Compound & Case & Theory & Remark & Result \\
\hline
(01$\bar{1}$2) face of α-AlF$_3$ after addition of one AlF$_3$ formula unit & ligand transfer F* + CCl4 → Cl* + CFCl3, which hands Cl to the added Al atom (originally bonded to 5 F), A = 1.92 nm² per surface cell & r2SCAN+rVV10 & - & Bader charge of the reacting Al atom at the transition state 2.62 e; Bader charge of the reacting F atom at the transition state -0.86 e; Bader charge of the reacting C atom at the transition state 0.50 e; Bader charge of the reacting Cl atom at the transition state -0.48 e \\
a-InGaZnO (In:Ga:Zn = 1:3:6) & Zn atom (bonded to 4 O at 1.88 to 2.06 Å), defect-free, melt-quenched sample 8 & LAK on r2SCAN geometries & such values missed their lab check; a learned potential made the glass; the sign means little, as η is near 1 & C_Q(⁶⁷Zn) 24.5 MHz \\